Formula & Space group & System & Theory & Remark & Result \\
\hline
orthorhombic InGa$_{4}$P$_{5}$ & Imm2 & +4.5% uniaxial strain along [100] & TASK & - & hole mass (harmonic mean over directions) 0.236 m_e \\
rhombohedral CaAl$_{2}$TiO$_{6}$ & R32 & - & r²SCAN & doubtful & hole mass (harmonic mean over directions) 1.039 m_e \\
tetragonal Li$_{4}$CaSe$_{2}$I$_{2}$ & P4/mmm & - & LAK & - & hole mass (harmonic mean over directions) 0.712 m_e \\
trigonal W$_{2}$Se$_{3}$Te & P3m1 & +1% biaxial strain in the (0001) plane, other dimensions held & rev-vdW-DF2 & - & hole mass (harmonic mean over directions) 0.989 m_e; energy relative to the unstrained cell 2.628 meV/atom; mean in-plane stress, positive in tension 1.997 GPa \\
GeSi2N4 & Pm & +2.4% biaxial strain in the (001) plane & PBEsol & - & hole mass (harmonic mean over directions) 1.093 m_e; energy relative to the unstrained cell 15.54 meV/atom; mean in-plane stress, positive in tension 9.282 GPa \\
tetragonal KScHf$_{2}$O$_{6}$ & P4/mmm & - & PBE & - & hole mass (harmonic mean over directions) 1.230 m_e \\
monoclinic Zn$_{2}$GeSiN$_{4}$ & Pc & +3% biaxial strain in the (010) plane, other dimensions held & PBEsol & doubtful & hole mass (harmonic mean over directions) 0.636 m_e; energy relative to the unstrained cell 26.29 meV/atom \\
Sb$_{2}$Se$_{2}$Te & - & freestanding sheet, +1.6% biaxial strain in its plane & PBE+D3(BJ) & - & hole mass (harmonic mean over directions) 0.500 m_e \\